Calculated properties

Within SCAN, Nb₆C₅N (space group P-31m, No. 162) is found to have a DOS near E_F (about ±0.4 eV) of 0.387 states/eV per atom.
CdHgZnS₃(010) surface (space group Imm2, No. 44) (4.0 Å thin film) was studied in DFT (LDA), where its electron affinity χ equals 4.15 eV.
Within r²SCAN+SOC, ZrPtGe₂(010) surface (space group Pmn2₁, No. 31) (12.4 Å thin film) (remark: doubtful: it includes the strain energy of another functional's geometry) is found to have a surface formation energy of 1.17 J/m^2.
Pt₂CdSn (space group P-6m2, No. 187) was studied in DFT-PBE (remark: without LO-TO splitting), where its highest optical phonon frequency at Γ equals 150 cm-1.
A (101)-oriented film of germanium dioxide (thickness ~7 Å, S replacing the outermost O atoms) was studied in DFT-PBE, where its valence band maximum below the vacuum level equals 6.24 eV.
cadmium antimonide(010) surface (space group Pbca, No. 61) (8.3 Å thin film) was studied in DFT-PBE, where its electron affinity χ equals 3.78 eV.
The (010) surface of TiVO4 (space group Cmmm) (9.9 Å film) was studied in DFT-PBE, where its DOS near E_F (about ±0.2 eV) equals 0.346 states/eV per atom, its degree of spin polarisation around E_F equals 99.92 % and its largest on-site spin moment equals 1.370 μ_B.
In the lab, Rh (phase not stated) shows a work function of 4.8 eV (value at 0 K, vacuum thermionic emission). hcp rhodium(0001) surface (space group P6₃/mmc, No. 194) (6.6 Å thin film) was studied in DFT (LDA), where its work function Φ equals 5.67 eV.
SrSnP(100) surface (space group P4/nmm, No. 129) (6.5 Å thin film) was studied in PW91 (remark: doubtful: it includes the strain energy of another functional's geometry), where its surface formation energy equals 0.71 J/m^2.
A neutral Ti vacancy (14-fold site) in Ti6BSi2 (space group P-62m) (27-atom cell) was studied in LAK, where its DOS near E_F (about ±0.4 eV) equals 0.750 states/eV per atom.
An O-on-N substitution (O_N) (site 1 of 3) in Ti₄AlN₅ (space group R-3m, No. 166) (dopant: O, 20%) was studied in DFT-PBEsol, where its DOS near E_F (about ±0.4 eV) equals 0.341 states/eV per atom.
Li₂TaNbO₆ (space group R3, No. 146) was studied in DFT-PBE, where its mean atomic volume equals 10.9 A^3/atom.
Within r²SCAN+D4, ordered Hg₀.₅Zn₀.₅Te(11-20) surface (space group R3m, No. 160) (11.1 Å thin film) is found to have a valence band maximum below the vacuum level of 5.25 eV.
Within DFT-r2SCAN, BaTaS₃(10-10) surface (space group P6₃/mmc, No. 194) (17.6 Å thin film) is found to have a DOS near E_F (about ±0.2 eV) of 0.245 states/eV per atom.
The (001) surface of rock-salt ScN (space group Fm-3m) (4.5 Å film) was studied in DFT-PBE, where its valence band maximum below the vacuum level equals 3.34 eV.
Within DFT-PBEsol, a neutral vacant Se site (Va_Se) (site 2 of 4) in TiSnSe₄ (space group P3m1, No. 156) (24-atom cell, μ_i = μ_i(pure element)) (remark: doubtful: it includes the strain energy of another functional's geometry) is found to have an E_form of 1.21 eV.
Within DFT-PBEsol, Ca substituting for Rb in RbCOF3 (space group P21/c) (12.5% Ca) is found to have a doped-site bond distance d_avg, averaged over the 15 nearest neighbours of 3.028 Å and a relative variation of the volume per atom of 4.694 %.
Within r²SCAN+D4, a neutral F interstitial (Fᵢ) in cubic calcium fluoride (supercell of 24 atoms, under calcium-rich conditions) (remark: doubtful: it includes the strain energy of another functional's geometry) is found to have an E_form of 7.54 eV.
Within optB88-vdW, the (11-20) surface of WC-type CrC (space group P-6m2) (6.7 Å film) (remark: doubtful) is found to have a computed band gap E_g of 0.00 eV.
A neutral Si-on-C antisite (site 3 of 5) in GeSi4C5 (space group R3m) (40-atom cell) was studied in PBE0@PBE, where its computed maximum gap around the Fermi energy equals 1.514 eV and its computed ε(lowest unoccupied) − ε(highest occupied) equals 1.514 eV.
Within r²SCAN+rVV10, a sheet of Hf4Se3S5 (space group Cm) (2 layers) is found to have an electron affinity χ of 5.17 eV.
HfTaC₂(110) surface (space group P4/mmm, No. 123) (9.0 Å thin film) was studied in DFT (LDA) (remark: doubtful: it includes the strain energy of another functional's geometry), where its surface formation energy equals 1.93 J/m^2.
Within DFT-r2SCAN, a neutral vacant Al site (Va_Al) (next to 1 As, 2 P and 1 Sb) in Al₅PAs₃Sb (space group P1, No. 1) (30-atom cell, μ_i = μ_i(pure element)) is found to have an E_form of 4.18 eV.
As measured, the (110) surface of Cu (Fm-3m) has a work function of 4.5 eV (single crystal, (110) face, angle-resolved photoemission). copper(110) surface (19.3 Å thin film) was studied in PBE+D3, where its work function Φ equals 4.29 eV.